r²SCAN run on AlPt3Rh2 in Cmmm finished: average volume per atom = 14.4 Å^3/atom
PBEsol+D3 run on GeMgNa2S4 in I-42m finished: average volume per atom = 19.6 Å^3/atom
HSE run on CdSe4TeZn4 in R3m, +2% biaxial strain in the (0001) plane finished: average volume per atom = 26.0 Å^3/atom
r2SCAN+rVV10 run on Cr3Mo5 in Im-3m finished: average volume per atom = 14.0 Å^3/atom